Simulation summary

| Compound | Space group | System | Theory | Remark | Result | experiment |
|---|---|---|---|---|---|---|
| GaAl5P2Sb4 | Cm | neutral Sb vacancy (site 2 of 4), 36-atom cell | DFT-HSE06 | - | net magnetic moment of the simulation cell (spin only) 1 μ_B; largest local magnetic moment (spin contribution) 0.081 μ_B | - |
| Zn2PCl | P3m1 | - | PBE+D3(BJ) | - | average volume per atom 22.1 Å3/atom | - |
| indium gallium oxide InGaO$_3$ | R3c | (11-20)-oriented surface, 5.3 Å thick film | DFT-PBEsol | - | calculated minimum direct band gap 1.452 eV | bulk InGaO3 (β-Ga2O3 type, C2/m): band gap 3.3 eV (approximate) |
| Ba6SiGeI4 | Fdd2 | - | SevenNet-0 (machine-learned potential) | - | Voigt–Reuss–Hill shear modulus 7.81 GPa; VRH-averaged elastic modulus E 21.25 GPa | - |
| ZnGeN2 | P21/c | (010) surface, 15.9 Å film | PET-OMAD-S+D3(BJ) (machine-learned potential) | - | surface energy σ 1.74 J/m2 | - |
| BiScSTe$_2$ | R3m | free-standing 2D crystal, 1 monolayer | revPBE | - | harmonic average of the effective mass of holes over crystal directions 0.415 m0 | - |
| TaW2 | - | (001) film, about 14 Å thick ({110} on the underlying cubic axes), with Nb for the outermost W | AM05 | - | work function φ 4.20 eV | - |
| zinc blende GaN (1 1 0) surface | F-43m | 6.4 Å thick film | DFT (LDA) | doubtful: it includes the strain energy of another functional's geometry | surface energy σ 2.09 J/m2 | - |
| ordered MgSn$_{0.5}$Si$_{0.5}$N$_2$ | I-4 | - | DFT-PBE | doubtful: it includes the strain energy of another functional's geometry | E$_f$ -0.81 eV/atom | - |
| Bi$_2$SeS$_2$ | Pm | - | PBE+D3(BJ) | - | harmonic average of the effective mass of holes over crystal directions 0.283 m0 | - |
| cadmium tin oxide CdSnO$_3$ | C2/m | (1 0 0)-oriented surface, 11.6 Å thick film | optB88-vdW | - | surface energy σ 0.84 J/m2 | - |
| ordered Ga$_{0.2}$Al$_{0.8}$As$_{0.8}$Sb$_{0.2}$ | R3m | - | PET-MAD-S 1.6 (machine-learned potential) | - | average volume per atom 24.2 Å3/atom | - |
| platinum selenide PtSe$_2$ | - | neutral Va$_{\mathrm{Pt}}$ in a sheet, 36 atoms/cell | DFT-HSE06 | - | CBM depth below vacuum 4.63 eV | - |
| GaTeCl | Pnnm | free-standing 2D crystal, 2 layers thick | SCAN | - | electron band mass 0.30 m0 | - |
| Co | - | (0001) thin film, thickness of about 12 Å, with substitution of the outermost Co by Ir | DFT-PBEsol | - | average nearest-neighbor distance 2.439 Å; thickness t measured between outermost atomic centres 10.26 Å; distance from a substituted site to the nearest host atom in the film 2.575 Å | - |
| MnP-type PdGe (0 0 1) surface | Pnma | 12.4 Å thick film | DFT-PBEsol | - | surface energy σ 1.44 J/m2 | - |
| CoFe intermetallic | - | (110) thin film, thickness of about 10 Å, with substitution of the outermost Fe by Al | DFT-r2SCAN | - | DOS near E$_F$ (about ±0.2 eV) 0.251 states/eV per atom; spin polarization around the Fermi energy 21.22 %; largest local magnetic moment (spin contribution) 3.024 μ_B | - |
| cobalt nickel silicide Co$_2$NiSi$_6$ | I4/mmm | (1 0 0)-oriented surface, 7.6 Å thick film | DFT-PBE | - | surface energy σ 1.58 J/m2 | - |
| Ni$_2$Cu$_5$ intermetallic | C2/m | - | vdW-DF-C09 | - | DOS near E$_F$ (about ±0.2 eV) 0.525 states/eV per atom | - |
| YSc2In2N5 | R3m | - | DFT-PBE | - | calculated largest gap near E$_F$ 1.261 eV; calculated electronic gap between occupied and empty levels 1.261 eV | - |
| tin magnesium oxide Sn$_3$MgO$_4$ | Amm2 | free-standing 2D crystal, 2 layers thick | vdW-DF | - | harmonic average of the effective mass of holes over crystal directions 1.185 m0 | - |
| indium gallium nitride In$_2$GaN$_3$ | Cmc2$_1$ | - | optB86b-vdW | doubtful: it includes the strain energy of another functional's geometry | E$_f$ -0.20 eV/atom | - |
| ordered Sn$_{0.25}$Ge$_{0.625}$Si$_{0.125}$ | P3m1 | In$_{\mathrm{Sn}}$ (next to 3 Ge and 1 Si), site fraction 1/8 | DFT-PBEsol | - | a 4.133 Å; c-axis length 13.65 Å; ⟨d⟩ from the doped site to its 4 NNs 2.570 Å; per-atom volume change ΔV/V$_0$ -0.238 % | - |
| RuNiAl$_6$ intermetallic | P-6m2 | (11-20)-oriented surface, 8.4 Å thick film | DFT (LDA) | - | work function φ 4.61 eV | - |
| ordered GaP$_{0.375}$As$_{0.375}$Sb$_{0.25}$ | Pm | neutral Va$_{\mathrm{Ga}}$ (site 6 of 8), supercell size: 32 atoms, reference: pure elements | DFT-r2SCAN | doubtful | formation energy 2.81 eV | - |
| ordered W$_{0.5}$Mo$_{0.5}$Te$_2$ | - | Ta$_{\mathrm{Mo}}$ in a sheet, site fraction 1/6 | DFT-PBE | - | work function φ 4.53 eV | - |
| alpha-Ga$_4$GeO$_8$ | - | neutral Va$_{\mathrm{O}}$ (next to 1 Ga and 2 Ge), 26 atoms/cell | DFT-PBE | - | average outward breathing displacement of the defect's nearest neighbours -0.104 Å; max. displacement of host atoms 0.369 Å | - |
| ordered BaFe$_2$S$_{1.5}$Se$_{1.5}$ | Amm2 | - | DFT-PBEsol | doubtful | DOS near E$_F$ (about ±0.4 eV) 0.656 states/eV per atom | - |
| CsCaH3 | R-3m | Na substituting for Ca, under -1% of biaxial strain in the (111) plane (on the ordered crystal's own axes), 1 in 7 | DFT-r2SCAN | - | substitution energy E$_{sub}$ 3.90 eV | - |
| wurtzite Si$_{0.5}$Ge$_{0.5}$ (10-10) surface | - | H-terminated 10.3 Å slab | DFT-PBEsol | - | ionization potential 4.40 eV | - |
| titanium oxide TiO$_2$ | Fd-3m | Ge$_{\mathrm{Ti}}$, site fraction 1/8 | PET-OMat-S (machine-learned potential) | - | substitution energy E$_{sub}$ 4.20 eV | - |
| Al$_{13}$Os$_4$ intermetallic | C2/m | Sn$_{\mathrm{Al}}$ (site 1 of 7), 3.85% Sn-doped | DFT-PBE | - | DOS near E$_F$ (about ±0.4 eV) 0.221 states/eV per atom | - |